Simulation summary

VScSi (space group P-62m) by DFT-r2SCAN => modulus of rigidity 87 GPa, tensile modulus 212 GPa